{"compound": "Sr3Cr2O8", "space_group": "P-1", "method": "r2SCAN+U", "computed E_g [eV]": 0.44}
{"compound": "MgBe2S3", "space_group": "Cc", "method": "HSE06 hybrid DFT", "computed E_g [eV]": 4.11}
{"compound": "La4RuIn12", "space_group": "Im-3m", "method": "r2SCAN meta-GGA", "computed E_g [eV]": 0.00}
{"compound": "ZnCoP2O7", "space_group": "P-1", "method": "HSE06 hybrid DFT", "computed E_g [eV]": 4.89}